Computed values

| Formula | Space group | System | Method | Remark | Transverse orbital magnetoresistance Δρ/ρ (averaged over three axes, with field times mean free path at 100 T nm) [%] | Transverse orbital magnetoresistance Δρ/ρ (averaged over three axes, with field times mean free path at 1000 T nm) [%] | Longitudinal orbital magnetoresistance Δρ/ρ (averaged over three axes, with field times mean free path at 100 T nm) [%] | Longitudinal orbital magnetoresistance Δρ/ρ (averaged over three axes, with field times mean free path at 1000 T nm) [%] |
|---|---|---|---|---|---|---|---|---|
| Zr3Pd4 | R-3, No. 148 | r2SCAN-relaxed structure | r²SCAN + Boltzmann transport with a constant mean free path | not checked against measurements | 3.0 | 65 | 1.7 | 32 |
| Sr2Pt2In | C2/c | r2SCAN structure, axes b < c < a | r²SCAN+SOC + Boltzmann transport with a constant mean free path | not checked against measurements | 2.6 | 61 | 1.3 | 28 |
| Pd5TlP | P4/mmm, No. 123 | r2SCAN-relaxed structure | LAK + Boltzmann transport with a constant mean free path | not checked against measurements | 1.0 | 37 | 0.27 | 9.2 |
| SrIn2 | P63/mmc | r2SCAN structure | LAK + Boltzmann transport with a constant mean free path | not checked against measurements | 3.1 | 150 | 0.45 | 6.6 |